Relaxed structures from a DFT study of interstitial O near the interface of HfO2 on Si(001)

They can include metastable forms and reference structures, such as a clean host or a free molecule. Learned potentials proposed many of the starting structures, and made any amorphous part.

A periodic cell (H4Hf39O91Si104, charge -2), relaxed in r2SCAN:
238
Lattice="10.8885 0 0 0 10.8885 0 -0.3885 -0.5417 31.6355" pbc="T T T"
O 1.328 9.318 0.155
O 1.217 4.128 0.251
Si 7.629 8.345 0.375
Si 0.168 10.456 0.421
Si 5.343 10.676 0.441
Si 2.427 3.047 0.534
Si 7.449 3.148 0.735
Si 5.832 4.943 0.738
Si 0.006 5.16 0.672
Si 2.392 8.192 0.699
Si 1.258 1.285 1.679
Si 9.327 9.437 1.686
Si 6.544 1.297 1.836
Si 9.324 3.986 1.92
Si 3.987 4.066 1.936
Si 6.71 6.76 1.9
Si 3.931 9.464 1.894
Si 1.159 6.713 1.989
Si 10.744 2.565 3.141
Si 8.026 10.829 3.103
Si 2.563 -0.014 3.182
Si 5.296 8.086 3.229
Si 10.632 8.115 3.201
Si 5.231 2.614 3.282
Si 2.608 5.405 3.281
Si 8.076 5.435 3.288
Si 9.378 1.257 4.536
Si 1.211 3.972 4.532
Si 1.169 9.485 4.519
Si 6.684 9.475 4.527
Si 3.894 1.274 4.636
Si 6.655 4.02 4.563
Si 3.939 6.763 4.632
Si 9.402 6.761 4.661
Si 5.311 -0.084 5.91
Si 10.716 -0.077 5.918
Si 8.035 2.64 5.887
Si 2.549 2.653 5.946
Si 5.304 5.377 5.936
Si 10.781 5.357 5.918
Si 2.541 8.128 5.907
Si 8.005 8.122 5.934
Si 1.189 1.284 7.282
Si 6.672 1.283 7.271
Si 3.94 4.015 7.29
Si 9.399 3.997 7.254
Si 1.232 6.728 7.293
Si 6.662 6.747 7.29
Si 3.934 9.455 7.265
Si 9.373 9.454 7.3
Si 2.577 -0.07 8.597
Si 8.016 -0.074 8.641
Si 5.307 2.643 8.616
Si 10.739 2.653 8.624
Si 2.602 5.379 8.645
Si 8.055 5.378 8.588
Si 5.276 8.086 8.62
Si 10.737 8.08 8.628
Si 6.691 4.031 9.941
Si 3.922 1.285 9.967
Si 9.395 1.288 9.982
Si 1.235 3.998 9.987
Si 3.957 6.733 10.02
Si 9.404 6.697 9.999
Si 6.629 9.442 9.989
Si 1.233 9.45 9.963
Si -0.103 -0.061 11.306
Si 5.256 -0.067 11.317
Si 2.582 2.627 11.346
Si 8.054 2.685 11.285
Si 5.334 5.347 11.323
Si -0.075 5.37 11.346
Si 7.981 8.029 11.296
Si 2.574 8.102 11.333
Si 9.383 9.418 12.544
Si 6.622 1.366 12.58
Si 3.975 3.983 12.678
Si 9.475 3.972 12.674
Si 1.297 6.717 12.742
Si 6.66 6.675 12.741
Si 3.884 9.481 12.717
Si 1.242 1.27 12.753
Si 8.016 -0.037 13.747
Si 10.705 8.097 13.932
Si 8.113 5.288 14.019
Si 5.232 8.073 14.013
Si 5.291 2.625 14.053
Si -0.061 2.678 14.115
Si 2.719 5.346 14.086
Si 2.568 -0.073 14.171
Si 6.656 9.554 15.101
Si 9.342 1.184 15.211
Si 6.848 3.819 15.369
Si 9.466 6.686 15.355
Si 1.123 9.373 15.428
Si 3.996 1.284 15.523
Si 1.361 4.048 15.498
Si 3.967 6.785 15.568
Si 8.049 8.244 16.344
O 6.349 4.795 16.617
Si 2.003 7.575 16.623
Si 10.279 10.462 16.564
Si 5.555 -0.043 16.708
Si 7.801 2.131 16.66
Si 0.346 5.821 16.675
Si 2.783 2.758 16.918
Si 5.693 6.152 17.124
O 6.799 7.473 17.243
O 9.087 9.352 17.169
O 6.714 1.012 17.276
O 1.795 1.748 17.73
H 8.439 2.765 17.842
O 10.394 0.311 18.048
H 2.238 7.993 18.026
O 4.978 9.917 17.976
O 3.629 3.547 18.065
O -0.092 5.433 18.197
O 5.549 6.087 18.752
Hf 5.862 8.178 19.23
O 7.672 8.933 19.327
Hf 9.096 10.27 19.341
Hf 0.847 1.402 19.395
O 1.572 10.312 19.563
O 10.451 2.885 19.744
O 3.795 8.077 19.695
Hf 3.578 10.166 19.681
O 7.967 0.959 19.915
O 4.253 1.205 19.903
Hf 10.029 4.907 19.937
O 8.467 6.218 19.872
O 5.943 3.149 20.092
Hf 3.892 3.368 20.079
O 10.07 8.787 20.282
O 2.447 4.754 20.512
Hf 6.775 5.065 20.54
O 5.444 9.867 20.618
O 8.433 3.852 20.683
O 10.384 0.417 20.802
Hf 6.14 1.107 20.777
O 2.032 2.173 20.875
O 6.45 7.339 20.963
O 4.775 5.181 21.122
Hf 3.261 6.713 21.173
Hf 8.409 7.902 21.241
Hf 9.146 2.08 21.384
O 0.262 5.31 21.527
Hf 0.782 9.626 21.476
O 1.448 7.699 21.609
O 2.861 10.218 21.622
O 7.7 9.849 21.841
O 7.263 2.04 22.218
Hf 1.628 3.867 22.238
O 3.969 2.959 22.258
O 4.304 7.794 22.404
O -0.269 2.865 22.542
O 9.078 6.35 22.453
O 5.224 0.553 22.64
O 6.846 4.967 22.56
Hf 3.209 0.956 22.742
Hf 5.721 9.112 22.714
O 10.103 8.722 22.816
O 2.974 5.511 22.962
Hf 0.111 6.783 23.016
Hf 4.929 4.561 23.247
O 0.944 -0.261 23.315
O 9.146 0.849 23.428
O 7.418 8.011 23.357
O 1.964 2.289 23.616
Hf 8.602 9.807 23.741
Hf 0.153 1.527 24.088
Hf 6.786 1.54 24.129
O 0.818 5.082 24.075
Hf 7.792 6.041 24.073
O 5.878 3.265 24.448
O 1.582 7.777 24.361
O 6.681 10.411 24.354
O 3.266 -0.161 24.488
O 5.686 6.042 24.546
O 4.974 8.663 24.767
O 9.898 6.696 24.866
Hf 2.576 6.057 24.973
O 3.614 4.296 25.108
O 8.524 4.444 25.253
Hf 1.612 9.638 25.262
O 0.231 2.908 25.543
O 5.158 1.346 25.658
O 8.82 9.651 25.73
O 0.701 0.465 25.807
O 7.977 1.551 25.811
Hf 10.501 4.851 25.795
O 7.629 7.051 25.911
Hf 4.727 10.309 25.918
Hf 5.655 7.315 26.116
Hf 4.412 3.05 26.392
O 3.641 6.899 26.499
O 1.395 5.716 26.58
Hf 9.388 7.811 26.602
O 0.313 8.776 26.723
O 3.011 9.559 26.791
Hf 7.812 3.317 26.916
O 5.961 4.225 26.916
O 6.202 9.251 27.067
O 2.521 2.728 27.339
Hf 7.989 -0.104 27.357
Hf 0.484 1.872 27.369
O 9.794 3.432 27.387
O 9.889 6.041 27.547
O 9.807 0.548 27.884
O 4.48 0.342 27.988
O 7.095 1.727 28.078
O 6.095 6.768 28.13
Hf 2.369 6.722 28.162
O 8.886 8.947 28.24
O 1.424 0.266 28.564
O 3.698 5.312 28.677
Hf -0.085 9.769 28.706
O 4.741 2.977 28.763
O 7.834 4.356 28.777
Hf 3.1 9.976 28.848
Hf 5.865 4.924 28.911
O 1.608 8.505 29
O 0.556 3.014 29.104
Hf 10.134 4.673 29.055
O 6.909 -0.428 29.224
Hf 2.534 3.639 29.163
O 1.23 5.407 29.206
O 4.3 8.408 29.197
Hf 6.303 8.499 29.217
Hf 5.62 1.194 29.327
O 7.455 7.335 30.466
O 10.221 10.25 30.538
O 4.394 -0.078 30.647
O 2.804 2.417 30.726
O 5.35 4.851 30.814
H 7.243 2.278 30.878
O 9.799 5.13 30.942
H 2.652 6.984 31.166
O 6.055 8.975 31.546

A periodic cell (H4Hf39O91Si104, charge -2), relaxed in r2SCAN:
238
Lattice="10.8885 0 0 0 10.8885 0 -0.3885 -0.5417 31.6355" pbc="T T T"
O 6.547 9.685 0.028
O 1.342 9.423 0.145
O 1.174 4.209 0.311
Si 7.662 8.467 0.395
Si 0.137 10.517 0.364
Si 2.385 3.127 0.546
Si 5.43 10.836 0.46
Si 10.845 5.256 0.632
Si 5.826 5.022 0.716
Si 2.405 8.294 0.672
Si 7.454 3.24 0.755
Si 1.2 1.368 1.656
Si 9.336 9.539 1.721
Si 3.938 9.595 1.85
Si 6.561 1.425 1.911
Si 9.29 4.107 1.937
Si 3.967 4.16 1.924
Si 1.13 6.823 1.944
Si 6.681 6.864 1.879
Si 8.024 0.045 3.141
Si 10.707 2.668 3.139
Si 2.53 0.078 3.155
Si 5.264 8.197 3.21
Si 10.629 8.211 3.21
Si 5.203 2.735 3.308
Si 2.569 5.51 3.252
Si 8.024 5.545 3.297
Si 1.17 4.087 4.516
Si 1.145 9.592 4.522
Si 6.644 9.58 4.526
Si 3.842 1.382 4.622
Si 9.347 1.378 4.559
Si 6.605 4.144 4.59
Si 3.888 6.879 4.608
Si 9.359 6.873 4.655
Si 5.259 0.022 5.914
Si 10.683 0.03 5.931
Si 2.493 2.767 5.944
Si 7.978 2.757 5.914
Si 10.729 5.46 5.923
Si 2.495 8.233 5.92
Si 7.958 8.235 5.946
Si 5.235 5.494 5.955
Si 1.133 1.41 7.289
Si 6.603 1.397 7.288
Si 3.861 4.126 7.309
Si 9.337 4.121 7.272
Si 1.167 6.84 7.302
Si 6.596 6.87 7.293
Si 3.877 9.569 7.277
Si 9.316 9.576 7.314
Si 2.515 0.057 8.613
Si 7.971 5.496 8.611
Si 7.947 0.039 8.678
Si 5.23 2.754 8.654
Si 10.668 2.764 8.654
Si 2.511 5.484 8.688
Si 5.215 8.204 8.651
Si 10.667 8.195 8.656
Si 3.846 1.39 10.014
Si 9.309 1.42 10.023
Si 1.129 4.108 10.039
Si 6.608 4.152 9.967
Si 3.886 6.844 10.039
Si 9.299 6.83 10.021
Si 1.158 9.59 9.966
Si 6.553 9.562 10.032
Si 10.7 0.054 11.345
Si 7.941 2.811 11.346
Si 2.506 8.248 11.331
Si 5.179 0.033 11.398
Si 2.496 2.74 11.399
Si 5.258 5.46 11.379
Si 10.65 5.471 11.395
Si 7.888 8.155 11.375
Si 9.282 9.569 12.608
Si 6.516 1.5 12.664
Si 3.895 4.093 12.728
Si 1.169 6.875 12.657
Si 1.142 1.383 12.793
Si 9.271 4.127 12.786
Si 6.558 6.796 12.825
Si 3.82 9.548 12.791
Si 7.918 0.114 13.857
Si 10.612 8.188 13.948
Si 2.594 5.556 13.988
Si 10.686 2.8 14.125
Si 2.493 0.027 14.204
Si 5.186 2.743 14.189
Si 7.901 5.418 14.235
Si 5.141 8.145 14.163
Si 6.58 9.665 15.194
Si 9.199 1.406 15.324
Si 1.25 4.244 15.326
Si 9.381 6.819 15.421
Si 1.063 9.444 15.397
Si 3.868 1.349 15.637
Si 3.831 6.759 15.639
Si 6.491 4.091 15.677
Si 8.008 8.387 16.447
Si 10.284 -0.26 16.512
Si 0.274 5.898 16.685
Si 1.909 7.663 16.671
Si 5.499 0.061 16.848
Si 7.643 2.381 16.821
Si 2.668 3.061 16.761
O 9.104 9.535 17.138
Si 4.962 5.219 17.194
O 6.605 1.193 17.33
O 6.903 7.711 17.385
O 3.814 4.025 17.554
O 1.488 2.587 17.735
O 10.635 0.337 17.992
H 8.373 2.913 17.995
H 2.149 8.085 18.067
O 5.094 9.995 18.139
O -0.056 5.353 18.168
O 5.526 5.87 18.59
O 3.325 1.226 18.891
Hf 5.917 8.017 19.141
Hf 1.194 1.333 19.277
Hf 9.321 10.178 19.262
O 7.738 8.991 19.458
O 1.712 10.111 19.527
O 3.896 7.924 19.634
O 5.899 3.307 19.727
O 8.554 6.069 19.748
O 10.59 2.72 19.777
Hf 3.707 10.277 19.83
O 8.166 0.846 19.857
Hf 10.135 4.712 19.912
O 10.245 8.599 20.018
Hf 4.027 2.853 20.14
O 2.817 4.469 20.445
Hf 6.838 4.905 20.519
O 8.521 3.702 20.633
O 5.488 9.509 20.75
O 10.555 0.244 20.775
O 4.682 0.968 20.915
O 2.068 2.082 20.914
O 6.594 7.183 20.931
Hf 8.606 7.693 21.034
Hf 6.625 0.349 21.057
Hf 3.398 6.488 21.07
Hf 9.324 1.971 21.316
O 0.528 5.068 21.396
O 5.021 5.213 21.384
Hf 0.923 9.439 21.36
O 1.587 7.505 21.496
O 2.801 10.262 21.756
O 7.905 9.815 21.897
O 7.353 1.848 22.157
Hf 1.82 3.62 22.237
O 9.231 6.062 22.275
O 4.068 2.866 22.373
O 4.25 7.619 22.439
O 10.208 8.351 22.413
O -0.175 2.729 22.589
O 7.045 4.649 22.606
Hf 5.832 8.634 22.706
O 3.044 5.325 22.923
Hf 0.263 6.525 22.867
Hf 3.673 0.798 22.951
O 5.719 -0.043 23.089
Hf 5.113 4.414 23.297
O 7.714 7.898 23.293
O 9.176 0.747 23.413
O 2.027 1.84 23.504
Hf 9.147 9.608 23.536
O 0.44 10.178 23.527
O 0.899 4.891 24.028
Hf 7.928 5.921 23.952
Hf 0.203 1.385 24.133
Hf 7.179 1.405 24.179
O 1.593 7.57 24.288
O 3.21 10.146 24.322
O 5.784 6.008 24.407
O 6.188 3.012 24.674
O 9.967 6.616 24.738
O 5.363 8.638 24.731
Hf 2.651 5.911 24.879
O 4.266 1.312 25.144
O 3.74 4.16 25.074
O 8.63 4.386 25.15
Hf 1.557 9.429 25.219
O 0.353 2.814 25.526
O 8.858 9.504 25.494
O 6.581 0.089 25.577
O 8.475 1.649 25.739
Hf 10.566 4.738 25.726
O 0.865 0.373 25.847
Hf 4.693 10.27 25.775
O 7.671 6.841 25.889
Hf 5.728 7.195 26.139
Hf 4.354 2.86 26.373
O 3.689 6.802 26.399
O 1.446 5.589 26.496
Hf 9.384 7.693 26.506
Hf 7.778 3.328 26.749
O 0.325 8.622 26.738
O 3.031 9.366 26.768
O 5.881 4.218 26.891
Hf 7.918 -0.148 27.111
O 6.117 9.031 27.119
O 9.795 3.389 27.317
Hf 0.451 1.792 27.355
O 2.498 2.705 27.354
O 9.933 5.968 27.465
O 4.427 0.378 27.809
O 9.802 0.442 27.793
O 6.955 1.72 27.755
Hf 2.292 6.64 28.039
O 8.844 8.868 28.093
O 6.075 6.713 28.186
O 1.389 0.194 28.585
Hf -0.154 9.704 28.637
O 7.829 4.306 28.697
O 3.645 5.324 28.685
Hf 3.056 9.891 28.674
O 4.705 2.956 28.799
Hf 5.84 4.851 28.854
Hf 10.073 4.606 28.979
O 1.628 8.42 28.963
O 6.952 -0.393 29.067
O 0.51 2.965 29.1
Hf 2.49 3.635 29.139
O 1.174 5.367 29.144
Hf 6.361 8.518 29.148
Hf 5.605 1.153 29.161
O 4.413 8.62 29.402
O 7.531 7.456 30.515
O 10.135 10.201 30.489
O 4.593 0.184 30.725
O 2.74 2.474 30.754
O 5.357 4.88 30.796
H 7.298 2.332 30.929
O 9.752 5.134 30.887
H 2.662 7.05 31.168

A periodic cell (H4Hf39O91Si104, charge -1, net moment 1 μB), relaxed in r2SCAN:
238
Lattice="10.8885 0 0 0 10.8885 0 -0.3885 -0.5417 31.6355" pbc="T T T"
O 6.54 9.679 0.024
O 1.335 9.422 0.148
O 1.169 4.207 0.314
Si 7.658 8.466 0.393
Si 0.132 10.517 0.362
Si 5.416 10.827 0.446
Si 2.383 3.129 0.544
Si 10.841 5.256 0.63
Si 7.448 3.24 0.749
Si 5.821 5.023 0.714
Si 2.398 8.29 0.668
Si 1.197 1.369 1.651
Si 9.33 9.541 1.716
Si 3.931 9.591 1.845
Si 6.549 1.423 1.895
Si 9.284 4.106 1.932
Si 3.962 4.163 1.923
Si 1.124 6.823 1.942
Si 6.677 6.864 1.877
Si 8.014 0.048 3.131
Si 2.526 0.078 3.148
Si 10.703 2.668 3.132
Si 2.564 5.512 3.249
Si 5.26 8.198 3.205
Si 10.622 8.213 3.205
Si 5.199 2.735 3.299
Si 8.02 5.545 3.292
Si 9.34 1.38 4.548
Si 1.165 4.088 4.509
Si 1.14 9.594 4.514
Si 6.639 9.582 4.519
Si 3.837 1.383 4.613
Si 6.601 4.143 4.582
Si 3.883 6.882 4.602
Si 9.354 6.874 4.648
Si 5.254 0.024 5.907
Si 10.677 0.032 5.922
Si 2.488 2.768 5.937
Si 7.974 2.759 5.908
Si 5.23 5.495 5.947
Si 10.725 5.462 5.917
Si 2.49 8.236 5.915
Si 7.953 8.237 5.939
Si 1.127 1.411 7.278
Si 6.598 1.4 7.279
Si 3.855 4.128 7.298
Si 9.333 4.124 7.263
Si 1.162 6.843 7.293
Si 6.591 6.872 7.282
Si 3.872 9.572 7.268
Si 9.311 9.579 7.304
Si 2.509 0.058 8.608
Si 5.225 2.758 8.646
Si 10.665 2.767 8.647
Si 7.966 5.498 8.605
Si 5.212 8.208 8.644
Si 10.662 8.198 8.65
Si 7.941 0.042 8.672
Si 2.506 5.486 8.681
Si 3.84 1.396 10.002
Si 9.305 1.423 10.012
Si 1.125 4.112 10.03
Si 6.601 4.156 9.958
Si 3.881 6.848 10.025
Si 9.293 6.836 10.011
Si 1.151 9.593 9.958
Si 6.549 9.566 10.022
Si 10.693 0.058 11.341
Si 7.937 2.815 11.34
Si 2.501 8.248 11.326
Si 5.173 0.038 11.393
Si 2.491 2.744 11.397
Si 5.253 5.468 11.373
Si 10.644 5.475 11.391
Si 7.884 8.162 11.374
Si 1.164 6.875 12.649
Si 9.282 9.571 12.605
Si 6.513 1.503 12.652
Si 3.893 4.098 12.716
Si 1.135 1.387 12.784
Si 9.265 4.134 12.776
Si 6.555 6.802 12.816
Si 3.813 9.553 12.777
Si 7.917 0.121 13.869
Si 2.59 5.555 13.997
Si 10.615 8.194 13.955
Si 10.674 2.8 14.123
Si 2.484 0.027 14.201
Si 5.194 2.755 14.185
Si 7.893 5.424 14.237
Si 5.131 8.151 14.161
Si 6.559 9.678 15.182
Si 9.193 1.418 15.335
Si 1.222 4.251 15.314
Si 9.376 6.824 15.412
Si 1.06 9.45 15.406
Si 3.868 1.36 15.602
Si 3.826 6.77 15.634
Si 6.489 4.1 15.677
Si 10.278 -0.251 16.527
Si 7.996 8.4 16.467
Si 0.273 5.91 16.711
Si 1.914 7.677 16.686
Si 7.641 2.397 16.839
Si 2.658 3.067 16.77
Si 5.493 0.073 16.868
O 9.092 9.543 17.132
Si 4.957 5.232 17.191
O 6.598 1.204 17.322
O 6.876 7.713 17.364
O 3.797 4.047 17.518
O 1.477 2.563 17.711
O 10.629 0.333 18.004
H 8.365 2.924 18.017
H 2.168 8.096 18.08
O 5.086 10.002 18.134
O -0.053 5.35 18.179
O 5.513 5.877 18.582
O 3.333 1.245 18.905
Hf 5.915 8.006 19.16
Hf 1.2 1.335 19.298
Hf 9.319 10.177 19.284
O 7.745 8.97 19.438
O 1.719 10.119 19.535
O 3.897 7.925 19.639
O 5.906 3.31 19.703
O 8.55 6.06 19.741
O 10.595 2.723 19.781
Hf 3.711 10.284 19.849
O 8.163 0.847 19.858
Hf 10.133 4.714 19.939
O 10.252 8.596 20.023
Hf 4.045 2.86 20.183
O 2.815 4.463 20.444
Hf 6.848 4.896 20.528
O 8.526 3.694 20.644
O 5.5 9.503 20.746
O 10.561 0.246 20.779
O 4.69 0.963 20.933
O 2.069 2.079 20.928
O 6.595 7.168 20.93
Hf 8.611 7.689 21.041
Hf 6.632 0.345 21.074
Hf 3.398 6.476 21.077
Hf 9.33 1.964 21.329
O 0.54 5.063 21.407
O 5.02 5.183 21.377
Hf 0.931 9.433 21.373
O 1.595 7.502 21.498
O 2.81 10.255 21.766
O 7.939 9.804 21.868
O 7.36 1.848 22.165
Hf 1.821 3.615 22.256
O 9.24 6.054 22.261
O 4.07 2.86 22.388
O 4.259 7.605 22.44
O 10.217 8.343 22.416
O -0.173 2.727 22.598
O 7.052 4.647 22.609
Hf 5.835 8.625 22.717
O 3.049 5.321 22.926
Hf 0.272 6.522 22.876
Hf 3.679 0.79 22.976
O 5.743 -0.059 23.092
Hf 5.122 4.41 23.309
O 7.723 7.895 23.281
O 9.181 0.742 23.411
O 2.028 1.829 23.512
Hf 9.158 9.605 23.536
O 0.446 10.172 23.53
O 0.907 4.884 24.034
Hf 7.939 5.917 23.956
Hf 0.204 1.379 24.146
Hf 7.187 1.403 24.191
O 1.6 7.566 24.29
O 3.221 10.133 24.329
O 5.795 6.007 24.406
O 6.188 3.009 24.67
O 9.972 6.611 24.734
O 5.373 8.633 24.734
Hf 2.657 5.908 24.888
O 4.274 1.303 25.142
O 3.747 4.157 25.078
O 8.636 4.383 25.154
Hf 1.565 9.423 25.231
O 0.363 2.81 25.533
O 8.865 9.502 25.492
O 6.586 0.09 25.589
O 8.487 1.649 25.741
Hf -0.315 4.734 25.732
Hf 4.7 10.26 25.788
O 0.87 0.367 25.852
O 7.68 6.843 25.882
Hf 5.736 7.188 26.144
Hf 4.361 2.854 26.376
O 3.696 6.804 26.399
O 1.453 5.592 26.501
Hf 9.39 7.691 26.51
O 0.334 8.614 26.742
Hf 7.789 3.326 26.759
O 3.034 9.367 26.781
O 5.889 4.211 26.892
Hf 7.929 -0.152 27.119
O 6.116 9.024 27.121
O 9.806 3.388 27.322
Hf 0.461 1.79 27.364
O 2.508 2.704 27.356
O 9.937 5.965 27.465
O 4.435 0.378 27.809
O 9.81 0.442 27.796
O 6.967 1.716 27.762
Hf 2.303 6.647 28.045
O 8.851 8.869 28.091
O 6.091 6.705 28.183
O 1.395 0.195 28.592
Hf -0.145 9.702 28.641
O 7.836 4.302 28.701
O 3.655 5.325 28.682
Hf 3.065 9.893 28.692
O 4.713 2.953 28.802
Hf 5.848 4.846 28.856
Hf 10.084 4.609 28.982
O 1.632 8.426 28.974
O 6.953 -0.401 29.07
O 0.521 2.968 29.103
Hf 2.501 3.638 29.138
O 1.183 5.372 29.148
Hf 6.359 8.509 29.148
Hf 5.614 1.15 29.161
O 4.409 8.594 29.395
O 7.532 7.451 30.516
O 10.131 10.203 30.489
O 4.569 0.159 30.704
O 2.747 2.479 30.757
O 5.354 4.884 30.796
H 7.294 2.338 30.923
O 9.751 5.139 30.887
H 2.654 7.043 31.166

A periodic cell (H4Hf39O91Si104), relaxed in r2SCAN:
238
Lattice="10.8885 0 0 0 10.8885 0 -0.3885 -0.5417 31.6355" pbc="T T T"
O 1.328 9.34 0.152
O 1.196 4.141 0.268
Si 7.644 8.373 0.375
Si 0.16 10.472 0.396
Si 5.366 10.705 0.42
Si 2.407 3.063 0.532
Si 10.872 5.18 0.646
Si 7.45 3.171 0.72
Si 5.83 4.963 0.717
Si 2.394 8.21 0.669
Si 1.238 1.304 1.665
Si 9.329 9.467 1.684
Si 6.543 1.329 1.829
Si 9.306 4.013 1.912
Si 3.977 4.093 1.916
Si 6.7 6.785 1.883
Si 3.932 9.489 1.859
Si 1.146 6.739 1.955
Si 8.018 -0.028 3.096
Si 10.729 2.59 3.128
Si 2.555 0.004 3.155
Si 5.285 8.114 3.21
Si 10.633 8.142 3.185
Si 5.224 2.647 3.267
Si 2.591 5.433 3.257
Si 8.056 5.46 3.278
Si 9.359 1.293 4.525
Si 1.193 4.004 4.508
Si 1.161 9.514 4.5
Si 6.668 9.506 4.506
Si 3.878 1.302 4.604
Si 6.633 4.054 4.554
Si 3.917 6.796 4.605
Si 9.387 6.794 4.634
Si 5.293 -0.053 5.896
Si 10.704 -0.048 5.904
Si 2.528 2.681 5.925
Si 8.009 2.68 5.885
Si 5.274 5.406 5.931
Si 10.76 5.387 5.903
Si 2.522 8.161 5.898
Si 7.99 8.158 5.92
Si 9.371 4.044 7.245
Si 1.168 1.322 7.265
Si 6.642 1.321 7.261
Si 3.903 4.039 7.28
Si 1.205 6.761 7.275
Si 6.638 6.787 7.267
Si 3.913 9.493 7.252
Si 9.354 9.492 7.288
Si 2.553 -0.031 8.598
Si 7.991 -0.035 8.644
Si 5.276 2.675 8.628
Si 10.716 2.694 8.62
Si 2.561 5.406 8.647
Si 8.016 5.42 8.592
Si 5.258 8.127 8.619
Si 10.711 8.113 8.629
Si 6.651 4.074 9.944
Si 1.212 9.482 9.95
Si 3.889 1.317 9.985
Si 9.362 1.344 9.976
Si 1.185 4.042 10.002
Si 9.357 6.749 9.999
Si 3.936 6.757 9.998
Si 6.603 9.488 9.991
Si -0.138 -0.029 11.29
Si 8.008 2.738 11.306
Si 2.564 8.127 11.321
Si 7.944 8.086 11.335
Si 5.23 -0.042 11.36
Si 2.55 2.683 11.37
Si 5.304 5.391 11.353
Si 10.732 5.405 11.379
Si 6.579 1.426 12.609
Si 9.352 9.487 12.56
Si 1.201 1.295 12.723
Si 3.944 4.032 12.716
Si 9.355 4.055 12.74
Si 1.249 6.766 12.704
Si 3.894 9.445 12.737
Si 6.63 6.722 12.775
Si 7.977 0.03 13.801
Si 10.685 8.138 13.94
Si 2.556 -0.046 14.124
Si -0.168 2.663 14.081
Si 5.274 2.705 14.146
Si 2.647 5.417 14.101
Si 5.213 8.055 14.131
Si 8.032 5.388 14.178
Si 6.652 9.589 15.134
Si 9.22 1.313 15.293
Si 1.249 4.024 15.382
Si 9.52 6.743 15.402
Si 1.108 9.458 15.371
Si 3.956 1.265 15.481
Si 6.636 4.056 15.583
Si 3.926 6.729 15.665
Si 8.149 8.328 16.448
Si 10.337 -0.264 16.549
Si 2.028 7.76 16.651
Si 5.533 0.005 16.771
Si 7.68 2.31 16.775
Si 0.746 5.77 17.029
Si 5.236 5.224 17.126
O 9.192 9.499 17.192
O 6.626 1.124 17.305
Si 2.649 3.688 17.322
O 6.995 7.675 17.336
O 4.279 3.913 17.567
O 2.13 5.167 17.81
O 10.613 0.444 18.012
H 8.386 2.823 17.973
H 2.318 8.307 17.995
O 5.013 9.9 17.972
O 10.523 5.493 18.158
O 2.381 2.521 18.43
O 5.799 5.789 18.564
Hf 5.99 8.006 19.066
Hf 9.246 10.24 19.305
O 7.735 8.99 19.422
Hf 1.012 1.425 19.479
O 1.676 10.325 19.548
O 3.919 7.881 19.595
Hf 3.672 9.987 19.715
O 10.582 2.859 19.795
O 8.087 0.894 19.889
O 8.537 6.168 19.922
O 4.329 1.048 19.952
Hf 10.073 4.872 19.988
O 5.982 3.004 20.077
Hf 3.954 3.142 20.248
O 10.123 8.757 20.31
Hf 6.818 4.965 20.476
O 2.494 4.536 20.56
O 5.49 9.72 20.623
O 8.493 3.773 20.667
O 10.492 0.395 20.782
Hf 6.252 0.879 20.794
O 6.502 7.169 20.802
O 2.082 1.948 21.112
O 4.816 5.064 21.075
Hf 3.327 6.607 21.146
Hf 8.388 7.869 21.202
Hf 9.208 2.009 21.395
O 0.342 5.295 21.543
Hf 0.859 9.591 21.487
O 1.517 7.655 21.587
O 2.951 10.064 21.643
O 7.609 9.914 21.906
O 7.312 1.935 22.201
O 4.071 2.86 22.281
Hf 1.651 3.818 22.314
O 4.394 7.669 22.348
O 9.14 6.359 22.447
O 6.902 4.947 22.52
O -0.233 2.835 22.575
O 5.243 0.451 22.66
Hf 3.196 0.864 22.763
Hf 5.693 9.097 22.758
O 10.173 8.747 22.853
O 3.041 5.439 22.959
Hf 0.161 6.777 23.011
Hf 5.018 4.529 23.248
O 1.074 -0.241 23.273
O 7.421 7.977 23.273
O 9.233 0.771 23.4
O 2.04 2.261 23.706
Hf 8.614 9.769 23.736
Hf 7.839 6.019 24.037
Hf 0.209 1.485 24.103
Hf 6.773 1.495 24.107
O 0.862 5.052 24.07
O 6.011 3.266 24.438
O 1.636 7.739 24.358
O 3.297 -0.255 24.508
O 5.725 6.005 24.528
O 6.675 10.364 24.465
O 4.968 8.596 24.763
O 9.941 6.669 24.858
Hf 2.622 6.004 24.963
O 3.669 4.248 25.11
O 8.553 4.432 25.224
Hf 1.659 9.583 25.282
O 5.111 1.347 25.586
O 0.252 2.869 25.554
O 8.874 9.624 25.721
O 0.723 0.405 25.809
O 8.001 1.522 25.767
Hf 10.52 4.813 25.781
O 7.653 7.049 25.863
Hf 4.791 10.282 25.9
Hf 5.675 7.265 26.111
Hf 4.381 2.999 26.426
O 3.662 6.842 26.504
O 1.414 5.666 26.559
Hf 9.412 7.777 26.587
Hf 7.795 3.298 26.844
O 0.354 8.712 26.752
O 3.06 9.491 26.798
O 5.937 4.201 26.908
O 6.233 9.207 27.063
Hf 8.012 -0.126 27.317
Hf 0.478 1.834 27.373
O 2.506 2.703 27.355
O 9.77 3.386 27.366
O 9.896 5.998 27.524
O 4.497 0.337 27.941
O 9.82 0.505 27.877
O 7.089 1.709 28.013
Hf 2.333 6.677 28.132
O 6.119 6.742 28.124
O 8.897 8.906 28.229
O 1.437 0.229 28.56
O 7.828 4.33 28.749
O 3.675 5.298 28.691
Hf -0.066 9.729 28.697
O 4.733 2.961 28.772
Hf 3.128 9.939 28.813
Hf 5.861 4.899 28.887
Hf 10.085 4.629 29.028
O 1.647 8.473 29.016
O 0.529 2.983 29.103
O 6.941 -0.43 29.199
Hf 2.505 3.631 29.164
O 1.198 5.376 29.195
Hf 6.372 8.49 29.184
Hf 5.637 1.176 29.282
O 4.389 8.456 29.255
O 7.497 7.351 30.486
O 10.205 10.246 30.521
O 4.431 -0.027 30.65
O 2.783 2.421 30.736
O 5.356 4.865 30.802
H 7.273 2.295 30.876
O 9.765 5.12 30.922
H 2.656 6.989 31.148
O 6.097 9.015 31.574
